Crystal  Symmetry  Case  Functional  Remark  Result
ordered In0.5Ga0.5As  -  primary knock-on arsenic atom, CuAu-ordered zinc blende, struck atom bonded to 2 Ga and 2 In, 144-atom supercell at 0 K, kick along [-1 0.25 0.08], 41° off the nearest bond, aimed 1.6 Å wide of the Ga atom 1.9 Å ahead, single trajectory following a 17.2 eV recoil  r2SCAN molecular dynamics  -  primary knock-on atom (PKA) kinetic energy Ek at a simulation time of 677.07 fs 0.04 eV
GaP  F-43m  recoiling Ga atom, bonded to 4 P, 144-atom cell at 0 K, kicked about 3° off [100], 53° from pointing at a bonded neighbour, on a line that passes 1.8 Å from the P atom 4.2 Å ahead, one trajectory after a recoil of 18.8 eV  r2SCAN molecular dynamics  -  primary knock-on atom (PKA) kinetic energy Ek at a simulation time of 6.01 fs 17.85 eV; primary knock-on atom (PKA) kinetic energy Ek at a simulation time of 7.61 fs 17.34 eV; primary knock-on atom (PKA) kinetic energy Ek at a simulation time of 12.57 fs 15.55 eV; primary knock-on atom (PKA) kinetic energy Ek at a simulation time of 17.82 fs 13.95 eV; primary knock-on atom (PKA) kinetic energy Ek at a simulation time of 27.12 fs 12.33 eV; primary knock-on atom (PKA) kinetic energy Ek at a simulation time of 38.94 fs 10.98 eV
WSe2  -  primary knock-on tungsten atom, 2H, 6-fold Se-coordinated, 150 atoms at 0 K, r2SCAN+rVV10 cell, knock-on direction ~3° off [-1010], 38° off a bond direction, 1.6 Å miss distance to the W atom 2.9 Å downstream, E_PKA = 42.8 eV, one trajectory  r2SCAN molecular dynamics  -  primary knock-on atom (PKA) kinetic energy Ek at a simulation time of 98.83 fs 2.30 eV; primary knock-on atom (PKA) kinetic energy Ek at a simulation time of 140.91 fs 2.20 eV; primary knock-on atom (PKA) kinetic energy Ek at a simulation time of 210.98 fs 0.48 eV; primary knock-on atom (PKA) kinetic energy Ek at a simulation time of 316.95 fs 0.42 eV; primary knock-on atom (PKA) kinetic energy Ek at a simulation time of 474.49 fs 0.97 eV; primary knock-on atom (PKA) kinetic energy Ek at a simulation time of 705.81 fs 0.64 eV
InP  F-43m  recoiling In atom, bonded to 4 P, 144-atom cell at 0 K, kicked along [-1 -0.72 0.65], 11° from pointing at a bonded neighbour, on a line that passes 0.5 Å from the P atom 2.5 Å ahead, one trajectory after a recoil of 17.2 eV  r2SCAN molecular dynamics  -  primary knock-on atom (PKA) kinetic energy Ek at a simulation time of 834.49 fs 0.11 eV
MgO  Fm-3m  primary knock-on magnesium atom, 74 eV transferred to an atom coordinated to 6 O, single event, 184 atoms per cell, 0 K, initial momentum along [-1 -0.88 -0.23], 42° off the direction to a bonded atom, Mg lying 2.9 Å downrange at a lateral offset of 0.6 Å  r2SCAN molecular dynamics  -  primary knock-on atom (PKA) kinetic energy Ek at a simulation time of 3.25 fs 69.49 eV; primary knock-on atom (PKA) kinetic energy Ek at a simulation time of 4.67 fs 64.65 eV; primary knock-on atom (PKA) kinetic energy Ek at a simulation time of 7.12 fs 54.90 eV; primary knock-on atom (PKA) kinetic energy Ek at a simulation time of 10.34 fs 29.33 eV; primary knock-on atom (PKA) kinetic energy Ek at a simulation time of 15.16 fs 10.94 eV; primary knock-on atom (PKA) kinetic energy Ek at a simulation time of 22.96 fs 1.47 eV
AlAs  F-43m  primary knock-on arsenic atom, 17.2 eV transferred to an atom coordinated to 4 Al, single event, 144 atoms per cell, 0 K, initial momentum along [0.75 0.4 1], 54° off the direction to a bonded atom, As lying 3.8 Å downrange at a lateral offset of 1.4 Å  r2SCAN molecular dynamics  -  primary knock-on atom (PKA) kinetic energy Ek at a simulation time of 674.3 fs 0.04 eV
BN  F-43m  primary knock-on nitrogen atom, PKA bonded to 4 B, 184-atom supercell, T = 0 K, recoil about 3° off [-1-1-1] and 3° from the direction to a bonded neighbor, impact parameter 0.1 Å with the B atom 1.6 Å ahead, single trajectory at a PKA energy of 97.2 eV  r2SCAN molecular dynamics  -  primary knock-on atom (PKA) kinetic energy Ek at a simulation time of 2.48 fs 49.15 eV; primary knock-on atom (PKA) kinetic energy Ek at a simulation time of 3.53 fs 8.48 eV; primary knock-on atom (PKA) kinetic energy Ek at a simulation time of 5.2 fs 1.73 eV; primary knock-on atom (PKA) kinetic energy Ek at a simulation time of 7.71 fs 2.20 eV; primary knock-on atom (PKA) kinetic energy Ek at a simulation time of 11.39 fs 2.63 eV; primary knock-on atom (PKA) kinetic energy Ek at a simulation time of 17.09 fs 2.24 eV
GaN  P6_3mc  primary knock-on nitrogen atom, wurtzite phase, primary knock-on atom with 4 Ga nearest neighbors, 192-atom simulation cell, T = 0 K, initial velocity ~3° from antiparallel to the vector to one of them, 68° from the vector to a nearest neighbor and 107° from the c-axis, aimed 1.4 Å wide of the N atom 4.3 Å ahead, one 17.2 eV recoil event  r2SCAN molecular dynamics  -  primary knock-on atom (PKA) kinetic energy Ek at a simulation time of 291.72 fs 0.12 eV; primary knock-on atom (PKA) kinetic energy Ek at a simulation time of 439.48 fs 0.14 eV
Si2N2O  -  primary knock-on oxygen atom, sinoite, lattice axes ordered c < b < a, site with 2 bonds to Si, 200-atom cell, 0 K, primary knock-on directed roughly 3° off [001], 79° from the nearest bond direction, line passing 0.2 Å from the O atom 4.8 Å ahead, single MD trajectory, recoil energy 17.2 eV  r2SCAN molecular dynamics  may be off, as a trajectory didn't conserve energy well  primary knock-on atom (PKA) kinetic energy Ek at a simulation time of 28 fs 3.01 eV; primary knock-on atom (PKA) kinetic energy Ek at a simulation time of 41.03 fs 2.42 eV; primary knock-on atom (PKA) kinetic energy Ek at a simulation time of 63.31 fs 0.05 eV; primary knock-on atom (PKA) kinetic energy Ek at a simulation time of 93.11 fs 0.08 eV; primary knock-on atom (PKA) kinetic energy Ek at a simulation time of 140.43 fs 0.18 eV; primary knock-on atom (PKA) kinetic energy Ek at a simulation time of 210.65 fs 0.35 eV
AlF3  -  primary knock-on aluminum atom, α-AlF3, 6 F neighbours, 176-atom supercell at 0 K, PKA direction [0.3 0.7 -1 0.59], 9° from the closest bond direction, impact parameter 0.3 Å with the F atom 1.8 Å ahead, single trajectory at E_PKA = 67.5 eV  r2SCAN molecular dynamics  -  primary knock-on atom (PKA) kinetic energy Ek at a simulation time of 406.86 fs 0.12 eV; primary knock-on atom (PKA) kinetic energy Ek at a simulation time of 609.67 fs 0.19 eV
MoS2  -  primary knock-on sulfur atom, 2H polytype (3 Mo neighbours), 150-atom box at 0 K on the r2SCAN+rVV10 lattice, knock-on aimed ~3° off one bond and away from its partner, 98° from head-on at a bonded neighbour, 133° from the c axis, clearing the S atom 4.8 Å ahead by 0.2 Å, single 9.09 eV knock-on run  r2SCAN molecular dynamics  -  primary knock-on atom (PKA) kinetic energy Ek at a simulation time of 4.37 fs 8.57 eV; primary knock-on atom (PKA) kinetic energy Ek at a simulation time of 5.93 fs 8.21 eV; primary knock-on atom (PKA) kinetic energy Ek at a simulation time of 9.18 fs 7.36 eV; primary knock-on atom (PKA) kinetic energy Ek at a simulation time of 12.61 fs 6.39 eV; primary knock-on atom (PKA) kinetic energy Ek at a simulation time of 18.29 fs 4.90 eV; primary knock-on atom (PKA) kinetic energy Ek at a simulation time of 27.29 fs 3.12 eV
WS2  -  primary knock-on tungsten atom, 2H, 6-fold S-coordinated, 150 atoms at 0 K, r2SCAN+rVV10 cell, knock-on direction ~3° off [10-10], 65° off a bond direction, 1.4 Å miss distance to the W atom 2.8 Å downstream, E_PKA = 35.7 eV, one trajectory  r2SCAN molecular dynamics  -  primary knock-on atom (PKA) kinetic energy Ek at a simulation time of 8.59 fs 32.64 eV; primary knock-on atom (PKA) kinetic energy Ek at a simulation time of 12.48 fs 30.00 eV; primary knock-on atom (PKA) kinetic energy Ek at a simulation time of 18.64 fs 25.92 eV; primary knock-on atom (PKA) kinetic energy Ek at a simulation time of 27.71 fs 18.63 eV; primary knock-on atom (PKA) kinetic energy Ek at a simulation time of 43.44 fs 5.12 eV; primary knock-on atom (PKA) kinetic energy Ek at a simulation time of 62.55 fs 0.63 eV